DFT results

Formula  Symmetry  System  Theory  Remark  Result
Rh2Pt7  P-31m  (10-10) surface, 12.4 Å film  HSE06  -  electronic DOS in a window of about ±0.2 eV centered on the Fermi energy 1.124 states/eV per atom
CoIrCaSi₂  I-4m2  (100) face, t_film = 5.9 Å  r2SCAN  -  surface energy 1.94 J m⁻²
FrCrSe2  R3m  -  PBEsol+SOC  -  largest single-site spin moment (m_max) 3.063 Bohr magnetons; largest magnitude of the atomic orbital moment μL 0.002 Bohr magnetons
La₆GeP₂Te₃  P-1  neutral tellurium vacancy (VTe) (site 1 of 2), 36 atoms/cell  PBEsol  -  electronic DOS in a window of about ±0.4 eV centered on the Fermi energy 0.471 states/eV per atom
InGa3P3Sb  Pmm2  -  HSE06  -  calculated widest DOS gap near the Fermi level EF 0.621 eV; calculated electronic gap between occupied and empty levels 0.621 eV
Po₂Bi₂S  R-3m  free-standing 2D crystal, 2 monolayers  r²SCAN+D3(BJ)  -  conduction band minimum below the vacuum level 4.33 eV
InNbHf  I4mm  neutral niobium on the indium site (NbIn), 27-atom supercell, elemental reference states  r2SCAN  -  energy of formation 0.08 eV
Ni₂CoSe₄  C2/m  (010) face, t_film = 3.6 Å  HSE06  doubtful: it includes the strain energy of another functional's geometry  surface energy 0.51 J m⁻²